Calculated properties

When glide on (110) with slip vector 1/2[1-10] in MgO (magnesium monoxide) (No. 225) is calculated with r²SCAN (remark: not checked against measurements), the unstable stacking energy, atoms relaxed only perpendicular to the fault plane is 1108 mJ/m², the u_max/u_slip on the γ-line, with relaxation only perpendicular to the slip plane is 0.5 and the peak restoring shear stress from the GSFE curve, normal-only relaxation is 14.28 GPa.
When glide on (0001) with slip vector 1/3[1-100] in Ru (elemental ruthenium) (No. 194) (normal strain of −3% across the plane (negative = compressive), σ⊥ held at the resulting value and its work included) is calculated with r²SCAN (remark: not checked against measurements), the unstable stacking energy, atoms relaxed only perpendicular to the fault plane is 1255 mJ/m², the u_max/u_slip on the γ-line, with relaxation only perpendicular to the slip plane is 0.57, the peak restoring shear stress from the GSFE curve, normal-only relaxation is 22.76 GPa and the generalised stacking fault energy at complete slip, with relaxation restricted to the normal direction is 846 mJ/m².
We ran r²SCAN on glide on (111) with slip vector 1/6[11-2] in GaAs (gallium monoarsenide) (No. 216) (glide set, n = 10×10²⁰ cm⁻³) (remark: not checked against measurements) and found that its unstable stacking energy, atoms relaxed only perpendicular to the fault plane is 1300 mJ/m², its u_max/u_slip on the γ-line, with relaxation only perpendicular to the slip plane is 0.5, its peak restoring shear stress from the GSFE curve, normal-only relaxation is 18.29 GPa and its generalised stacking fault energy at complete slip, with relaxation restricted to the normal direction is 46.4 mJ/m².
We ran PBEsol on r2SCAN geometries on glide on (0001) with slip vector 1/3[2-1-10] in CdSe (cadmium(II) selenide) (No. 186) (shuffle set) (remark: not checked against measurements) and found that its unstable stacking energy, atoms relaxed only perpendicular to the fault plane is 476 mJ/m².
When slip by [001] on (100) in CoAl (Pm-3m) is calculated with r²SCAN (remark: not checked against measurements), the unstable stacking energy, atoms relaxed only perpendicular to the fault plane is 2517 mJ/m², the u_max/u_slip on the γ-line, with relaxation only perpendicular to the slip plane is 0.5 and the peak restoring shear stress from the GSFE curve, normal-only relaxation is 30.27 GPa.
When shear displacement by [100] across the (001) plane in CoSi2 (cobalt disilicide) (No. 225) (interplanar spacing at the slip plane 1.36 Å, 2% biaxial compressive strain in the slip plane) is calculated with RPBE on r2SCAN geometries (remark: not checked against measurements), the unstable stacking energy, atoms relaxed only perpendicular to the fault plane is 1864 mJ/m².
When glide on (110) with slip vector 1/2[1-10] in TiC (titanium(IV) carbide) (No. 225) (normal strain of −3% across the plane (negative = compressive), σ⊥ held at the resulting value and its work included) is calculated with LDA on r2SCAN geometries (remark: not checked against measurements), the unstable stacking energy, atoms relaxed only perpendicular to the fault plane is 3472 mJ/m².
We ran PBEsol on r2SCAN geometries on shear displacement by [10-1] across the (101) plane in GeO2 (germanium(IV) oxide) (No. 136) (interplanar spacing 0.74 Å at the slip plane) (remark: not checked against measurements) and found that its unstable stacking-fault energy, also relaxed sideways is 2806 mJ/m².
When glide on (111) with slip vector 1/6[11-2] in ZnS (zinc monosulfide) (No. 216) (slip between the narrowly spaced planes (glide set), biaxial in-plane strain of −2%) is calculated with PBEsol on r2SCAN geometries (remark: not checked against measurements), the unstable stacking energy, atoms relaxed only perpendicular to the fault plane is 875 mJ/m² and the generalised stacking fault energy at complete slip, with relaxation restricted to the normal direction is 6.4 mJ/m².
When glide on (111) with slip vector 1/2[1-10] in BN (boron nitride) (No. 216) (shuffle set) is calculated with LDA on r2SCAN geometries (remark: not checked against measurements), the unstable stacking-fault energy, also relaxed sideways is 6836 mJ/m².
When glide on (0001) with slip vector 1/3[2-1-10] in SiC (carborundum) (No. 186) (polytype 4H, slip on the shuffle plane, hole density nh = 2×10²⁰ /cm³) is calculated with HSE06 on r2SCAN geometries (remark: not checked against measurements), the unstable stacking-fault energy, also relaxed sideways is 4059 mJ/m².
We ran RPBE on r2SCAN geometries on glide on (0001) with slip vector 1/3[1-100] in Hf (hafnium metal) (No. 194) (remark: not checked against measurements) and found that its unstable stacking energy, atoms relaxed only perpendicular to the fault plane is 434 mJ/m² and its generalised stacking fault energy at complete slip, with relaxation restricted to the normal direction is 292 mJ/m².
When glide on (111) with slip vector 1/2[1-10] in ZnTe (zinc telluride) (No. 216) (shuffle set, 2% biaxial tensile strain in the slip plane) is calculated with r²SCAN (remark: not checked against measurements), the unstable stacking-fault energy, also relaxed sideways is 707 mJ/m² and the u_max/u_slip on the γ-line, relaxed both normal to the plane and sideways is 0.5.
When glide on (111) with slip vector 1/2[1-10] in AlSb (aluminium antimonide) (No. 216) (shuffle set) is calculated with LDA on r2SCAN geometries (remark: not checked against measurements), the unstable stacking energy, atoms relaxed only perpendicular to the fault plane is 847 mJ/m².
When slip by 1/2[1-10] on (110) in InAs (F-43m) is calculated with HSE06 on r2SCAN geometries (remark: not checked against measurements; the cell has little or no gap), the unstable stacking-fault energy, also relaxed sideways is 1027 mJ/m².
We ran HSE06 on r2SCAN geometries on shear displacement by [0001] across the (10-10) plane in InP (indium monophosphide) (No. 186) (interplanar spacing 2.41 Å at the slip plane) (remark: not checked against measurements; the cell has little or no gap; the true top may lie between two points) and found that its unstable stacking energy, atoms relaxed only perpendicular to the fault plane is 1577 mJ/m².
When shear displacement by [0001] across the (10-10) plane in BeO (beryllium monoxide) (No. 186) (interplanar spacing 1.55 Å at the slip plane) is calculated with r²SCAN (remark: not checked against measurements; a relaxation didn't converge; the crystal came apart on this path, so it's no barrier to slip), the unstable stacking energy, atoms relaxed only perpendicular to the fault plane is 3893 mJ/m², the u_max/u_slip on the γ-line, with relaxation only perpendicular to the slip plane is 0.48 and the peak restoring shear stress from the GSFE curve, normal-only relaxation is 48.33 GPa.
We ran HSE06 on r2SCAN geometries on glide on (110) with slip vector 1/2[1-10] in InSb (indium monoantimonide) (No. 216) (remark: not checked against measurements; the cell has little or no gap) and found that its unstable stacking energy, atoms relaxed only perpendicular to the fault plane is 933 mJ/m².
We ran PBEsol on r2SCAN geometries on glide on (10-10) with slip vector 1/3[-12-10] in GaP (gallium monophosphide) (No. 186) (glide between the more closely spaced pair of atomic layers, 1.11 Å apart) (remark: not checked against measurements) and found that its unstable stacking energy, atoms relaxed only perpendicular to the fault plane is 1977 mJ/m².
We ran HSE06 on r2SCAN geometries on glide on (111) with slip vector 1/6[11-2] in BeSe (beryllium selenide) (No. 216) (glide-set plane neighbouring an intrinsic fault, as for twin growth) (remark: not checked against measurements) and found that its unstable stacking-fault energy with the perfect crystal as zero, atoms relaxed only normal to the slip plane is 1036 mJ/m² and its γ at the end point of the slip curve, zero at the perfect crystal, atoms relaxed only perpendicular to the slip plane is 32.9 mJ/m².
We ran LDA on r2SCAN geometries on slip by 1/6[11-2] on (111) in BAs (F-43m) (in the glide set, under 3% tensile strain along the plane's normal, counting the work against that constant stress) (remark: not checked against measurements) and found that its unstable stacking energy, atoms relaxed only perpendicular to the fault plane is 2265 mJ/m² and its generalised stacking fault energy at complete slip, with relaxation restricted to the normal direction is -8.1 mJ/m².
When glide on (111) with slip vector 1/2[1-10] in Si (elemental silicon) (No. 227) (shuffle set, 2% biaxial tensile strain in the slip plane) is calculated with r²SCAN (remark: not checked against measurements), the unstable stacking energy, atoms relaxed only perpendicular to the fault plane is 1894 mJ/m², the u_max/u_slip on the γ-line, with relaxation only perpendicular to the slip plane is 0.5 and the peak restoring shear stress from the GSFE curve, normal-only relaxation is 16.68 GPa.
We ran r²SCAN on glide on (111) with slip vector 1/6[11-2] in GaSb (gallium(III) antimonide) (No. 216) (glide-set plane, p-type with a carrier density of 10×10²⁰ cm^-3) (remark: not checked against measurements) and found that its unstable stacking energy, atoms relaxed only perpendicular to the fault plane is 882 mJ/m², its u_max/u_slip on the γ-line, with relaxation only perpendicular to the slip plane is 0.5, its peak restoring shear stress from the GSFE curve, normal-only relaxation is 11.60 GPa and its generalised stacking fault energy at complete slip, with relaxation restricted to the normal direction is 43.4 mJ/m².
We ran r²SCAN on glide on (111) with slip vector 1/6[-1-12] in PbS (lead monosulfide) (No. 225) (remark: not checked against measurements; the crystal is soft or unstable, so it depends on the cell's height) and found that its unstable stacking energy, atoms relaxed only perpendicular to the fault plane is 325 mJ/m², its u_max/u_slip on the γ-line, with relaxation only perpendicular to the slip plane is 0.78, its peak restoring shear stress from the GSFE curve, normal-only relaxation is 2.96 GPa and its generalised stacking fault energy at complete slip, with relaxation restricted to the normal direction is 314 mJ/m².
When slip by [001] on (100) in RhAl (Pm-3m) is calculated with RPBE on r2SCAN geometries (remark: not checked against measurements), the unstable stacking energy, atoms relaxed only perpendicular to the fault plane is 1410 mJ/m².
When slip by 1/2[1-10] on (111) in CdTe (F-43m) (in the shuffle set, with 10×10²⁰ free holes per cm³) is calculated with PBEsol on r2SCAN geometries (remark: not checked against measurements), the unstable stacking energy, atoms relaxed only perpendicular to the fault plane is 430 mJ/m².
We ran RPBE on r2SCAN geometries on glide on (111) with slip vector 1/2[1-10] in TiAl (titanium monoaluminide) (No. 123) (biaxially stretched by 2% in the plane) (remark: not checked against measurements) and found that its unstable stacking energy, atoms relaxed only perpendicular to the fault plane is 855 mJ/m².
We ran LDA on r2SCAN geometries on shear displacement by [100] across the (011) plane in WSi2 (tungsten silicide) (No. 139) (interplanar spacing at the slip plane 0.99 Å, 2% biaxial compressive strain in the slip plane) (remark: not checked against measurements) and found that its unstable stacking energy, atoms relaxed only perpendicular to the fault plane is 2288 mJ/m².
We ran LDA on r2SCAN geometries on slip by 1/3[-12-10] on (10-10) in AlN (P63mc) (between atomic planes 1.79 Å apart, with 2×10²⁰ free holes per cm³) (remark: not checked against measurements) and found that its unstable stacking energy, atoms relaxed only perpendicular to the fault plane is 2559 mJ/m².
When glide on (11-22) with slip vector 1/3[-1-123] in Zn (zinc metal) (No. 194) is calculated with r²SCAN (remark: not checked against measurements), the unstable stacking-fault energy, also relaxed sideways is 531 mJ/m² and the u_max/u_slip on the γ-line, relaxed both normal to the plane and sideways is 0.78.
When glide on (121) with slip vector 1/2[1-11] in CuAl2 (copper dialuminide) (No. 140) (interplanar spacing 1.17 Å at the slip plane) is calculated with LDA on r2SCAN geometries (remark: not checked against measurements), the unstable stacking-fault energy, also relaxed sideways is 902 mJ/m².
We ran HSE06 on r2SCAN geometries on glide on (10-10) with slip vector 1/3[-12-10] in InN (indium mononitride) (No. 186) (n-type with n = 10×10²⁰ /cm³, glide between planes spaced 2.05 Å) (remark: not checked against measurements; the cell has little or no gap) and found that its unstable stacking energy, atoms relaxed only perpendicular to the fault plane is 1601 mJ/m².